Simulation summary

Task: estimate the RPBE result for W substituting for Ir at the Σ3 (111)[1$\bar{1}$0] symmetric tilt grain boundary in IrAl with the CsCl structure (one solute per 0.62 nm² of boundary area) (remark: not checked against measurements).
Answer: ΔE$_{seg}$ for the lowest-energy segregation site, bulk IrAl substitutional reference (negative = attractive) 0.38 eV